Computed values

Within MACE-MPA-0 (machine-learned potential), BaZrSiO5 (C2/c, No. 15) is found to have a maximum zone-centre phonon frequency ω_max of the modelled cell of 889.6 cm⁻¹.
Within GFN1-xTB (tight binding), Pb3SnSe3Te (R3m, No. 160) (-3% equibiaxial strain in (0001)) is found to have an E_strain of 11.51 meV/atom and a half-trace of the in-plane stress tensor (compression negative) of -2.209 GPa.
Within HSE06, MgZnO2 (P4/nmm) is found to have a calculated band gap of 3.72 eV. As measured, Mg0.5Zn0.5O (alloy) has a band gap of 4.5 eV (film, metastable solid solution).
Within LDA, CaNiAsN (P4/nmm, No. 129) is found to have an atomic volume of 14.1 Å3/atom.
Within PBEsol, Ba3FeBi2O9 (P-3m1) is found to have a density of states within about 0.4 eV of the Fermi energy of 0.192 states/eV per atom, a spin polarisation of the electronic states near the Fermi level of -41.73 % and a max. atomic spin moment ms of 2.649 μB.
Hf2WGa3 (R-3m, No. 166) (lattice parameters set to Hf2WAl3 values) was studied in r2SCAN (remark: without LO-TO splitting), where its top zone-centre optical mode equals 309 cm⁻¹.
tantalum monoxide (R-3m, No. 166) (under 8 GPa pressure) was studied in r2SCAN, where its lowest optical-branch frequency at the BZ center (negative for an imaginary mode) equals 222.9 cm⁻¹.
aluminum monoxycarbide (R-3m, No. 166) (under biaxial strain of +2.25% in the (10-10) plane, other dimensions fixed) was studied in r2SCAN, where its E_strain equals 14.48 meV/atom and its half-trace of the in-plane stress tensor (compression negative) equals 10.14 GPa.
Within PBEsol, GaAl3Sb3As (R3m, No. 160) is found to have an atomic volume of 27.4 Å3/atom.
Within Stillinger-Weber (force field), Cd3ZnS3Se (P3m1, No. 156) is found to have an atomic volume of 24.1 Å3/atom.
Hf2H4Se3S (Cm) was studied in GW (G₀W₀@PBEsol), where its calculated band gap equals 1.66 eV.
Pb2CdSSe2 (P-3m1, No. 164) was studied in PET-OMat-S (machine-learned potential), where its ΔEf equals -0.53 eV per atom.
Mg4RhAg (P4/mmm, No. 123) was studied in r²SCAN+SOC (remark: doubtful: it includes the strain energy of another functional's geometry), where its ΔEf equals -0.30 eV per atom.
Within LDA, Lu2MnCo2 (Immm, No. 71) is found to have a density of states within about 0.2 eV of the Fermi energy of 1.005 states/eV per atom, a spin polarisation of the electronic states near the Fermi level of 2.76 % and a max. atomic spin moment ms of 1.736 μB.
CdI2-type VI2 (P-3m1) (-3% uniaxial strain along [1-100]) was studied in r²SCAN+rVV10, where its net magnetization equals 1.00 μB per atom.
Sr2IrCd (Cm, No. 8) (+1.5% equibiaxial strain in (001)) was studied in HSE06, where its lowest optical-branch frequency at the BZ center (negative for an imaginary mode) equals 76.40 cm⁻¹.
titanium arsenide (P6_3/mmc, No. 194) (under 7.5 GPa pressure) was studied in LDA, where its atomic volume equals 15.6 Å3/atom.
Within PBEsol, Sb3GaS4Te2 (Cm) (on the lattice of In3GaS4Te2) is found to have a density of states within about 0.2 eV of the Fermi energy of 0.161 states/eV per atom.
SrCuSn (P6_3/mmc, No. 194) was studied in r2SCAN, where its atomic volume equals 27.2 Å3/atom.
YTiSb (P4/nmm, No. 129) was studied in r2SCAN, where its 300 K lattice-scattering resistivity in the basal plane equals 33.57 uOhm cm, its phonon-limited resistivity along the c axis at 300 K equals 136.5 uOhm cm, its electron-phonon coupling constant λ equals 0.316 and its electron mean free path λ (300 K) equals 4.210 nm.
Ta3W3N4 (P4mm, No. 99) was studied in PET-OMat-S (machine-learned potential), where its ΔEf equals -0.66 eV per atom.
Within TM, FeTaF6 (Fm-3m, No. 225) ([001] axis strained uniaxially by +2%) is found to have a density of states within about 0.2 eV of the Fermi energy of 0.582 states/eV per atom, a spin polarisation of the electronic states near the Fermi level of -100 % and a max. atomic spin moment ms of 3.436 μB.
Cd2HgZnTe4 (P3m1, No. 156) (shear strain of +2.25% between the [0001] and [11-20] directions) was studied in r2SCAN (remark: without LO-TO splitting), where its top zone-centre optical mode equals 177 cm⁻¹.
Mg3AsCl3 (Pm-3m, No. 221) was studied in r2SCAN, where its lowest optical-branch frequency at the BZ center (negative for an imaginary mode) equals 93.00 cm⁻¹.